First-principles data

When the reaction O-H* + Hf(NEtMe)4 → O-Hf(NEtMe)3* + HNEtMe (Hf(NEtMe)4 = tetrakis(ethylmethylamido)hafnium) on hydroxylated (-111) surface of monoclinic HfO2 with terminal and bridging OH coverages of 2.3 and 2.3 nm⁻², respectively (1.31 nm² periodic slab model) is calculated with ωB97M-V//r2SCAN+rVV10 (remark: not checked against measurements), the reaction energy to the adsorbed products, relative to the separated reactants is -3.59 eV, the ΔEr for non-interacting reactants going to non-interacting products is -2.93 eV, the energy of the separated products relative to the separated reactants, with surface annealing is -3.21 eV and the reaction energy for desorption of the gaseous product is 0.66 eV.
When the reaction Hf(OiPr)4 → C12H27HfO4* + H* (by C-H scission; Hf(OiPr)4 = tetraisopropoxohafnium) at a full inhibitor layer of acetic acid (bound by AcOH → C2H3O2* + ½ H2; 6.7 per nm²), less one molecule per cell, on clean Cu(111) (1.48 nm² periodic slab model) is calculated with rev-vdW-DF2//r2SCAN+rVV10 (remark: not checked against measurements; the inhibitors move aside, over an unknown barrier), the energy of the transition state with respect to the separated reactants is 0.31 eV, the energy barrier with respect to the adsorbed state is 1.03 eV, the ΔETS = ETS(with inhibitor) − ETS(without inhibitor), best site on each surface is 0.71 eV and the reaction energy to the adsorbed products, relative to the separated reactants is -0.30 eV.
We ran RPBE//r2SCAN+rVV10 on the reaction C5H9O2* → C5H9O* + O* at a full inhibitor layer of pivalic acid (bound by tBuCOOH → C5H9O2* + ½ H2; 3.9 per nm²) on pristine (100) surface of TiN (1.78 nm² periodic slab model) (remark: r2SCAN+rVV10 missed its lab check on layers' densities and losses; the products may lie far above their lowest places) and found that its heat of reaction at the DFT energy level (ΔE), to adsorbed products is 2.08 eV.
We ran r2SCAN+rVV10 on H2 adsorbed on β-Si3N4(0001) with 6.0 OH and 6.0 NH per nm², carrying the product of O-H* + MoCp2H2 → O-MoH(C5H5)2* + H2 (1.50 nm² periodic slab model) (remark: not checked against measurements; the slab has a lower form) and found that its non-dissociative adsorption energy (negative if bound) is -0.07 eV.
We ran transition-state theory on r2SCAN+rVV10 on the reaction HfCp(NMe2)3 → Hf(NMe2)3* + C5H5* (HfCp(NMe2)3 = (cyclopentadienyl)tris(dimethylamido)hafnium) on (0001)-oriented Ru with a (2×2) superstructure of hcp-bound O (one O per four surface Ru atoms) (A = 1.01 nm², P = 10 Pa) (remark: this method missed its lab check on sticking probabilities; crowded by its periodic images; from a constrained structure, not a true saddle; the adsorbed molecule has a nearly broken bond; with estimated vibrations) and found that its lg(A/s⁻¹) for the forward reaction of the adsorbed reactant, T = 250 °C is 13.0 and its log10 of the first-order rate constant for reaction of the adsorbed species, in s⁻¹, at 250 °C is 5.8.
We ran transition-state theory on rev-vdW-DF2//r2SCAN+rVV10 on the reaction Hf(NMe2)4 → Hf(NMe2)3* + NMe2* (Hf(NMe2)4 = tetrakis(dimethylamido)hafnium) at a full inhibitor layer of aniline (bound by aniline → C6H6N* + ½ H2; 3.5 per nm²), less one molecule per cell, on (2×1) oxygen-covered W(110) surface (½ ML in threefold sites) (A = 1.70 nm², P = 10 Pa) (remark: not checked against measurements; from a constrained structure, not a true saddle; with estimated vibrations) and found that its log10 of the first-order rate constant for reaction of the adsorbed species, in s⁻¹, at 250 °C is -4.0.
When the reaction Ge-H* + MoOCl4 → Ge-Cl* + MoHOCl3 on Si0.5Ge0.5(100) whose mixed Si-Ge dimers bear OH on Si and H on Ge, on alternating sides of the row (1.22 nm² periodic slab model) is calculated with HSE06-D3(BJ)//r2SCAN+rVV10 (remark: not checked against measurements; its electronic state is in doubt; one random arrangement of the alloy), the reaction energy to the adsorbed products, relative to the separated reactants is -1.01 eV and the reaction energy for desorption of the gaseous product is 0.58 eV.
We ran transition-state theory on optB88-vdW//r2SCAN+rVV10 on the reaction O-H* + Ru(acac)2(CO)2 → O-Ru(acac)(CO)2* + Hacac (Ru(acac)2(CO)2 = bis(acetylacetonato)dicarbonylruthenium) on amorphous Al2O3 with 7.2 OH/nm² (A = 2.22 nm², P = 10 Pa) (remark: not checked against measurements; one patch of a glass that a learned potential made; the slab has a lower form) and found that its activation energy from the local Arrhenius slope for gaseous product desorption at 250 °C is 1.52 eV and its log10 k in s⁻¹ for the product desorption step at 250 °C is 4.3.
We ran r2SCAN+rVV10 on the reaction Cl* + HfCp(NMe2)3 → NMe2* + Hf(C5H5)Cl(NMe2)2 (HfCp(NMe2)3 = (cyclopentadienyl)tris(dimethylamido)hafnium) on alpha-cristobalite SiO2(101) with a surface Cl concentration of 4.9 atoms nm⁻² (1.63 nm² periodic slab model) (remark: this method missed its lab check on barriers; a lower path may exist) and found that its energy barrier with respect to the adsorbed state is 0.87 eV and its energy of the transition state with respect to the separated reactants is 0.25 eV.
When the reaction MoO2Cl2 → MoO2Cl* + Cl* at a full inhibitor layer of phenylphosphonic acid (bound by PhPO3H2 → PC6H6O3* + ½ H2; 2.0 per nm²), less one molecule per cell, on clean Mo(110) (A = 1.54 nm², P = 10 Pa) is calculated with transition-state theory on rev-vdW-DF2//r2SCAN+rVV10 (remark: not checked against measurements; an upper limit; with estimated vibrations), the base-10 logarithm of the per-site net rate in s⁻¹ at 250 °C, assuming no competing reactions is 4.2, the base-10 logarithm of the per-site net rate in s⁻¹ at 400 °C, assuming no competing reactions is 4.2 and the base-10 logarithm of the per-site net rate in s⁻¹ at 550 °C, assuming no competing reactions is 4.1.
We ran transition-state theory on optB88-vdW//r2SCAN+rVV10 on MoOCl4 adsorbed on amorphous InGaZnO4 with 6.9 OH/nm² (1.16 nm² periodic slab model) (remark: not checked against measurements; includes a rearrangement of the surface; one patch of a glass that a learned potential made; the adsorbed molecule has a nearly broken bond; the slab has a lower form) and found that its Arrhenius activation energy Ea,des for desorption of the intact molecule, T = 250 °C is 2.31 eV, its log10 of the rate constant for non-dissociative desorption in s⁻¹ at 150 °C is -9.8, its log10 of the rate constant for non-dissociative desorption in s⁻¹ at 250 °C is -4.5, its log10 of the rate constant for non-dissociative desorption in s⁻¹ at 350 °C is -1.0 and its log10 of the rate constant for non-dissociative desorption in s⁻¹ at 450 °C is 1.6.
When the reaction MoOCl(μ-O)* + H2 → MoHO(μ-O)* + HCl on Si(100)-(2×1), with one H on each dimer atom, carrying the product of Si-H* + MoO2Cl2 → Si-MoO2Cl* + HCl (with one of its O inserted into a bond of the surface) (1.18 nm² cell) is calculated with optB88-vdW//r2SCAN+rVV10 (remark: not checked against measurements; a structure isn't fully relaxed; the precursor's own reaction is doubtful), the reaction energy to the adsorbed products, relative to the separated reactants is 0.99 eV and the ΔEr for non-interacting reactants going to non-interacting products is 1.73 eV.